DFT results

amorphous Fe58B21Co21
functional: DFT (r2SCAN)
remark: a learned potential made the glass
mass density ρm: 7.556 g cm⁻³
mean coordination number (MCN): 12.075
mean bond distance: 2.450 Å
ΔE_form: 0.005 eV per atom

amorphous Ge–Te (37 at.% Ge and 63 at.% Te)
functional: r²SCAN+rVV10
remark: a learned potential made the glass
dens.: 5.43 g cm⁻³